Formula; Symmetry; Method; Result
ThAl4C4; I4; HSE06 hybrid DFT; "computed Eg (direct) 0.90 eV; computed Eg (with SOC) 0.40 eV"
K2NaAlAs2; Ibam; HSE06 hybrid DFT; computed Eg (direct) 2.17 eV
monoclinic CaNb₂O₆; P2₁/c, monoclinic; r2SCAN meta-GGA; computed Eg (direct) 3.72 eV
tetragonal LiCuMg₂Te₂I₂; P4̄2₁m, tetragonal; HSE06 hybrid DFT; "computed Eg (direct) 3.02 eV; computed Eg (with SOC) 2.82 eV; theoretical density 4.02 g/cm3; energy relative to competing phases 50 meV atom⁻¹"
orthorhombic Rb₆Cu₃Mn₂TaSe₄S₈; Fddd, orthorhombic; HSE06 hybrid DFT; "computed Eg (direct) 0.83 eV; computed Eg (with SOC) 0.80 eV"
Ba2Ru7O18; P-1; HSE06 hybrid DFT; computed Eg (direct) 1.19 eV
triclinic CaTi₄Sn₃O₁₂; P1̄, triclinic; r2SCAN meta-GGA; computed Eg (direct) 1.86 eV
BeZnAsI; P3m1; HSE06 hybrid DFT; "computed Eg (direct) 1.35 eV; computed Eg (with SOC) 1.24 eV"
orthorhombic NaW₂O₅(AsO₄); P2₁2₁2₁, orthorhombic; HSE06 hybrid DFT; computed Eg (direct) 3.25 eV
cubic CaCu₃O₄; Pm3̄n, cubic; HSE06 hybrid DFT; "computed Eg (direct) 2.77 eV; theoretical density 5.69 g/cm3; energy relative to competing phases 7 meV atom⁻¹"
monoclinic LaBO₃; P2₁/m, monoclinic; HSE06 hybrid DFT; computed Eg (direct) 5.40 eV
monoclinic Gd₂Si₂O₇; P2₁/c, monoclinic; HSE06 hybrid DFT; computed Eg (direct) 6.44 eV